DFT results

At the HSE06 level, polar orthorhombic (Pca21) HfO2 with Er on 6.25% of the cation sites and compensating vacancies on 1.56% of the O sites (stress-free, one quasi-random Hf30Er2O63 cell) (remark: not checked against measurements; 4f levels left out) shows a computed band gap (counting any defect levels) of 5.01 eV.

At the r²SCAN+rVV10//rev-vdW-DF2 level, the dissociation of adsorbed N2H4 into 2 adsorbed NH2 on Ru(0001) at an acac precoverage of 1.9 nm⁻² (1.59 nm² cell, acac: acetylacetonate) (remark: not checked against measurements) shows a reaction energy (each species adsorbed separately) of -1.11 eV.

At the PW6B95-D3(BJ)//ωB97X-D3(BJ) level, the gas-phase reaction between MoO2Cl2 and H2 yielding the addition product Mo(OH)2Cl2 (remark: not checked against measurements) shows an activation enthalpy at 298 K (from separated reactants, singlet path) of 205.5 kJ/mol.

At the ωB97M-V with measured sublimation enthalpies and rev-vdW-DF2's formation energy of the solid level, the reaction Ir(EtCp)(cod)(g) + AlCl3(g) + 6 H2(g) → IrAl(s) + 15/2 C2H4(g) + 3 HCl(g) (cod: 1,5-cyclooctadiene) (remark: this method missed its lab check) shows a reaction enthalpy at 298 K of 3.74 eV.

According to r²SCAN+rVV10, ZrCl4/a-InGaZnO4 with 6.9 surface OH groups per nm² (intact molecule, surface coverage 0.86 nm^-2) (remark: one small patch, and a learned potential made the glass; the surface is metastable, as it has a lower form; a bond of the surface opens) has a deformation energy of the surface of 2.44 eV, a deformation energy of the adsorbate of 1.94 eV, an interaction energy of the deformed adsorbate and surface of -7.32 eV, a nonlocal dispersion term of the adsorption energy of -0.58 eV, a zero-point energy change on adsorption of 0.02 eV and a highest harmonic wavenumber of the adsorbate of 343 cm-1.

According to rev-vdW-DF2, WCl6 on clean Cu(111) (intact molecule, surface coverage 1.14 nm^-2) (remark: the same calculation in r2SCAN+rVV10 missed its lab check) has an adsorption energy (negative if bound) of -1.79 eV.

At the rev-vdW-DF2 level, CHCF2* → CCF2* + H* on Ir(111) (remark: not checked against measurements) shows a reaction energy (each species adsorbed separately) of -0.16 eV.

At the BEEF-vdW on rescaled rev-vdW-DF2 geometries level, B_Ni in δ-Ni2Si(100) (Ni-terminated, 3.8 Å below the surface) (boron atom shifts off its nominal site on relaxing, crystal axes b < a < c) (remark: the same calculation in rev-vdW-DF2 missed its lab check on pure metals; the clean slab may be magnetic) shows a substitution energy (B taken from gaseous BH3 minus 3/2 H2, Ni returned to ferromagnetic solid Ni) of 0.56 eV.

At the HSE06 level, interstitial H in amorphous In-Ga-Zn oxide (In:Ga:Zn = 1:2:1) (mean over 3 sites with 1 In + 1 Ga around the site) (remark: a learned potential made the glass; not checked against measurements; in r2SCAN it would probably ionise first at some sites; a larger cell would probably lower r2SCAN's barrier at some sites) shows a lowest single-hop barrier (charge -1, from H on metal to a hydroxyl) of 0.93 eV.

At the HSE06 (partly with r²SCAN force constants) + T-matrix and Boltzmann transport level, a Co substitutional on B in c-BN (defect charge -1, spin moment 3 μB, concentration 1·10²⁰ cm⁻³, neglecting scattering by free electrons and holes) (remark: the same calculation in r2SCAN missed its lab check on dopants that give free carriers; the defect's scattering is probably a little low; leaves out scattering by the defect's spin or reorientation) shows a mean phonon-defect scattering rate (3 THz) of 0.57 ns⁻¹, a mean phonon-defect scattering rate (4 THz) of 2.6 ns⁻¹, a mean phonon-defect scattering rate (6 THz) of 72 ns⁻¹, a mean phonon-defect scattering rate (8 THz) of 420 ns⁻¹, a mean phonon-defect scattering rate (12 THz) of 76 ns⁻¹ and a mean phonon-defect scattering rate (16 THz) of 110 ns⁻¹.

According to r²SCAN-D4/SMD//B3LYP-D4, the aqueous cleavage of the Ge-F bond of Ge(OH)3-F by H2O2 (keeping its O-O bond) (3 additional explicit H₂O, etchant at 1 mol L⁻¹, associative reaction path) (remark: this method missed its lab check) has a Gibbs energy of the reactant complex relative to the separated reactants (25 °C) of 10.1 kJ/mol, a Gibbs energy of the first transition state relative to the separated reactants (Ge-O forms, 25 °C) of 25.1 kJ/mol, a Gibbs energy of the first intermediate relative to the separated reactants (adduct, 25 °C) of 11.9 kJ/mol, a Gibbs energy of the second intermediate relative to the separated reactants (adduct, 25 °C) of 9.9 kJ/mol, a Gibbs energy of the third transition state relative to the separated reactants (Ge-F breaks and 2 H transfers, 25 °C) of 37.9 kJ/mol and a Gibbs energy of the product complex relative to the separated reactants (25 °C) of 23.7 kJ/mol.

At the ωB97M-V//ωB97X-D3(BJ) level, the unimolecular decomposition of BCl2I(g) to BClI(g) and Cl(g) (remark: not checked against measurements) shows a bond dissociation energy at 0 K of 5.10 eV.

At the optB88-vdW//r²SCAN+rVV10 level, the reaction EtOH → OEt* + H* (by O-H scission, opening one of the surface's Si-N bonds; EtOH = ethanol) on β-Si3N4(0001) with 6.0 OH and 6.0 NH per nm² (1.50 nm² cell) (remark: not checked against measurements; the slab has a lower form) shows a reaction energy (from the separated reactants to the adsorbed products) of 0.34 eV.

According to PBEsol on r²SCAN+rVV10 geometries, an isolated slab with 6 metal-atom layers built from bulk ferroelectric Pca21 ZrO2 in the (011) orientation (polar axis along c, 1×2 supercell, 1 O²⁻ transferred from the negative to the positive surface per 76 Å²) (remark: not checked against measurements) has a surface energy (mean of both faces) of 1.45 J/m², an energy relative to the bulk monoclinic (P21/c) phase of 622.0 meV per cation, an energy of the crystal that it was cut from relative to the bulk monoclinic (P21/c) phase of 52.3 meV per cation and a vacuum level at the polarization's positive face minus that at its negative face of 0.28 eV.

At the LDA level, 4L MoSe2 with the stacking sequence AbA-CaC-AcA-CaC (stacking listed bottom to top, anions in uppercase) (remark: not checked against measurements) shows a spacing between the facing atomic planes of layers 1 and 2 (from the bottom) of 3.045 Å, a spacing between the facing atomic planes of layers 2 and 3 (from the bottom) of 3.053 Å and a spacing between the facing atomic planes of layers 3 and 4 (from the bottom) of 3.047 Å.

According to HSE06-D3(BJ)//r²SCAN+rVV10, the reaction [C4H12NSi]* + Mo(PhEt)2 → [C4H12NSi]Mo(PhEt)* + PhEt (Mo(PhEt)2 = bis(ethylbenzene)molybdenum) at a full inhibitor layer of bis(dimethylamino)dimethylsilane (bound by SiMe2(NMe2)2 + H* → SiC4H12N* + C2H7N; 1.8 per nm²) on amorphous Al2O3 with 7.2 OH/nm² (cell footprint 1.11 nm²) (remark: not checked against measurements; one patch of a glass that a learned potential made; the slab has a lower form) has a reaction energy (from the separated reactants to the separated products) of 1.94 eV.

According to r²SCAN, Cl on the Mo site at the coincidence interface between tetragonal MoSi2(110) and Ti-terminated TiN(111) (solute replacing Mo, d = 0.3 Å from the interface plane, solute density 1/0.71 nm⁻², coincidence cell 4:9, twist 0.1°, ε(TiN) = 0.9%, 0.6%) (remark: not checked against measurements; an idealized interface, with no sites tried inside the TiN; the solute relaxes over 1 Å off that site) has a segregation energy from a substitutional site in bulk MoSi2 (negative if bound) of -2.65 eV.

According to ωB97M-V//PBE0-D3(BJ), the gas-phase reaction SiH3(hmds) → SiH2 + SiMe3(NHSiMe3) (hmds: bis(trimethylsilyl)amido) (remark: not checked against measurements) has a reaction enthalpy at 298 K of 276.2 kJ/mol, a Gibbs energy of reaction at 298 K and 1 bar of 225 kJ/mol, a Gibbs energy of reaction at 500 K and 1 bar of 190 kJ/mol and a Gibbs energy of reaction at 700 K and 1 bar of 156 kJ/mol.

According to r²SCAN+rVV10//rev-vdW-DF2, the reaction Si3H8* → SiH3SiH2* + SiH3* on Ru/Si-terminated CsCl-type RuSi(110) (remark: the same calculation in rev-vdW-DF2 missed its lab check; an adsorbate has partly split; the barrier may be too low, as DFT didn't follow the whole path; it probably has a faster way to split) has an activation barrier from the adsorbed reactant of 1.36 eV.

According to r²SCAN+rVV10, the reaction O-H* + O-HfI3* → (O)2HfI2* + HI (later ligand exchange; following O-H* + HfI4 → O-HfI3* + HI; the grafted Hf is bonded to two O and one OH of the surface) on hydroxylated monoclinic HfO2(-111), with 2.3 terminal OH and 2.3 bridging OH per nm² (1.31 nm² cell) (remark: this method missed its lab check on barriers) has an activation barrier of 1.27 eV, a reverse barrier (from the adsorbed products) of 0.18 eV and an overall barrier (largest rise from any state to a later one, desorption included) of 1.94 eV.

According to r²SCAN+rVV10, the Pd(110) surface carrying 7.0 adsorbed chlorine atoms per nm², with no termination before adsorption (simulation cell with a 0.86 nm² cross-section parallel to the surface) (remark: its electronic state is in doubt; r2SCAN+rVV10's magnetism here may be an artefact) has a number of broken back bonds in the cell of 0.0.

According to LAK on r²SCAN geometries, an O atom (bonded to 3 Ga; 3.80 Å from the defect) at an O vacancy holding one H (charge +1; as H on metal; the missing O was bonded to 3 Ga; nearest metals Ga at 1.7 Å, Ga at 2.5 Å, Ga at 2.6 Å, Ga at 3.6 Å and Ga at 3.6 Å) in amorphous Ga2O3 (a-Ga2O3) (remark: such values missed their lab check; a learned potential made the glass; includes a lasting rearrangement of the glass) has a quadrupole coupling C_Q of ¹⁷O of 3.99 MHz.

According to PBE0-D3(BJ)/SMD//B3LYP-D4, the aqueous cleavage of the Si-Si bond of SiH(OH)-Si on an edge of a ten-atom cage cut from silicon and capped with H, as on a (100) face (a cluster model of silicon) by OH⁻ (3 further explicit waters, etchant at 1 mol/L, associative path) (remark: this method missed its lab check; the change with temperature is unreliable) has a log10 of the Eyring rate per bond in s⁻¹ (80 °C, 1 mol/L of etchant) of 2.9.

At the PBEsol + defect scattering theory level, a Cl substitutional on Si in NbSi2 in P6222 (remark: not checked against measurements) shows a residual resistivity in the dilute limit (averaged over directions) of 38.6 μΩ cm per at.%.